Task: estimate the transition-state theory with Eckart tunneling on r2SCAN-D4//ωB97X-D3(BJ) result for the gas-phase protolysis SiF4 + H2O2 → SiF3OOH + HF (remark: the same calculation in ωB97M-V missed its lab check on rates).
Answer: base-10 logarithm of the limiting high-pressure rate constant k$_∞$ in cm³ molecule⁻¹ s⁻¹ at 100 °C -27.8, base-10 logarithm of the limiting high-pressure rate constant k$_∞$ in cm³ molecule⁻¹ s⁻¹ at 200 °C -24.8, base-10 logarithm of the limiting high-pressure rate constant k$_∞$ in cm³ molecule⁻¹ s⁻¹ at 300 °C -22.8 and base-10 logarithm of the limiting high-pressure rate constant k$_∞$ in cm³ molecule⁻¹ s⁻¹ at 400 °C -21.3

Task: estimate the transition-state theory with Eckart tunneling on ωB97M-V//ωB97X-D3(BJ) result for the protonolysis reaction WCl$_2$F$_3$(g) + HF(g) → WClF$_4$(g) + HCl(g) (remark: this method missed its lab check on rates; overstated, as the saddle lies below the reactants; strong spin-orbit coupling is left out).
Answer: base-10 logarithm of the limiting high-pressure rate constant k$_∞$ in cm³ molecule⁻¹ s⁻¹ at 100 °C -11.1, base-10 logarithm of the limiting high-pressure rate constant k$_∞$ in cm³ molecule⁻¹ s⁻¹ at 200 °C -11.6, base-10 logarithm of the limiting high-pressure rate constant k$_∞$ in cm³ molecule⁻¹ s⁻¹ at 300 °C -11.9 and base-10 logarithm of the limiting high-pressure rate constant k$_∞$ in cm³ molecule⁻¹ s⁻¹ at 400 °C -12.1

Task: estimate the transition-state theory with Eckart tunneling on PBE0-D3(BJ)//ωB97X-D3(BJ) result for the gas-phase addition MoO2Br2 + SiCl(CH3)3 → MoO(Si(CH3)3(O))Br2Cl (remark: not checked against measurements; may be far slower at low pressure).
Answer: base-10 logarithm of the limiting high-pressure rate constant k$_∞$ in cm³ molecule⁻¹ s⁻¹ at 100 °C -27.4, base-10 logarithm of the limiting high-pressure rate constant k$_∞$ in cm³ molecule⁻¹ s⁻¹ at 200 °C -24.9, base-10 logarithm of the limiting high-pressure rate constant k$_∞$ in cm³ molecule⁻¹ s⁻¹ at 300 °C -23.3 and base-10 logarithm of the limiting high-pressure rate constant k$_∞$ in cm³ molecule⁻¹ s⁻¹ at 400 °C -22.1

Q: What does transition-state theory with Eckart tunneling on PW6B95-D3(BJ)//ωB97X-D3(BJ) give for the protonolysis reaction SiCl$_4$(g) + CH$_3$SH(g) → SiCl$_3$SCH$_3$(g) + HCl(g) (remark: the same calculation in ωB97M-V missed its lab check on rates)?
A: The base-10 logarithm of the limiting high-pressure rate constant k$_∞$ in cm³ molecule⁻¹ s⁻¹ at 100 °C is -31.3, the base-10 logarithm of the limiting high-pressure rate constant k$_∞$ in cm³ molecule⁻¹ s⁻¹ at 200 °C is -27.6, the base-10 logarithm of the limiting high-pressure rate constant k$_∞$ in cm³ molecule⁻¹ s⁻¹ at 300 °C is -25.2 and the base-10 logarithm of the limiting high-pressure rate constant k$_∞$ in cm³ molecule⁻¹ s⁻¹ at 400 °C is -23.5.

Task: estimate the transition-state theory with Eckart tunneling on ωB97M-V//ωB97X-D3(BJ) result for the protonolysis reaction WOCl$_4$(g) + HBr(g) → WOBrCl$_3$(g) + HCl(g) (remark: this method missed its lab check on rates).
Answer: base-10 logarithm of the limiting high-pressure rate constant k$_∞$ in cm³ molecule⁻¹ s⁻¹ at 100 °C -19.8, base-10 logarithm of the limiting high-pressure rate constant k$_∞$ in cm³ molecule⁻¹ s⁻¹ at 200 °C -18.4, base-10 logarithm of the limiting high-pressure rate constant k$_∞$ in cm³ molecule⁻¹ s⁻¹ at 300 °C -17.5 and base-10 logarithm of the limiting high-pressure rate constant k$_∞$ in cm³ molecule⁻¹ s⁻¹ at 400 °C -16.8

Task: estimate the transition-state theory with Eckart tunneling on PW6B95-D3(BJ)//ωB97X-D3(BJ) result for the gas-phase protolysis Hf(N(CH3)2)3Cp + N2H4 → Hf(N(CH3)2)3(NH2NH) + CpH (remark: the same calculation in ωB97M-V missed its lab check on rates).
Answer: base-10 logarithm of the limiting high-pressure rate constant k$_∞$ in cm³ molecule⁻¹ s⁻¹ at 100 °C -26.9, base-10 logarithm of the limiting high-pressure rate constant k$_∞$ in cm³ molecule⁻¹ s⁻¹ at 200 °C -24.5, base-10 logarithm of the limiting high-pressure rate constant k$_∞$ in cm³ molecule⁻¹ s⁻¹ at 300 °C -22.8 and base-10 logarithm of the limiting high-pressure rate constant k$_∞$ in cm³ molecule⁻¹ s⁻¹ at 400 °C -21.6

Q: What does transition-state theory with Eckart tunneling on r2SCAN-D4//ωB97X-D3(BJ) give for the gas-phase oxidative addition Rh(hfac)(CO)$_2$ + H$_2$O -> RhH(hfac)(OH)(CO)$_2$ (hfac = hexafluoroacetylacetonate) (hfac: hexafluoroacetylacetonate) (remark: the same calculation in ωB97M-V missed its lab check on rates; may be far slower at low pressure)?
A: The base-10 logarithm of the limiting high-pressure rate constant k$_∞$ in cm³ molecule⁻¹ s⁻¹ at 100 °C is -33.9, the base-10 logarithm of the limiting high-pressure rate constant k$_∞$ in cm³ molecule⁻¹ s⁻¹ at 200 °C is -29.5, the base-10 logarithm of the limiting high-pressure rate constant k$_∞$ in cm³ molecule⁻¹ s⁻¹ at 300 °C is -26.5 and the base-10 logarithm of the limiting high-pressure rate constant k$_∞$ in cm³ molecule⁻¹ s⁻¹ at 400 °C is -24.4.

Q: What does transition-state theory with Eckart tunneling on ωB97M-V//ωB97X-D3(BJ) give for the vapor-phase ligand metathesis of SiH$_2$Br$_2$ with BH$_3$ giving SiH$_3$Br and BH$_2$Br (remark: not checked against measurements)?
A: The base-10 logarithm of the limiting high-pressure rate constant k$_∞$ in cm³ molecule⁻¹ s⁻¹ at 100 °C is -19.9, the base-10 logarithm of the limiting high-pressure rate constant k$_∞$ in cm³ molecule⁻¹ s⁻¹ at 200 °C is -18.5, the base-10 logarithm of the limiting high-pressure rate constant k$_∞$ in cm³ molecule⁻¹ s⁻¹ at 300 °C is -17.6 and the base-10 logarithm of the limiting high-pressure rate constant k$_∞$ in cm³ molecule⁻¹ s⁻¹ at 400 °C is -16.9.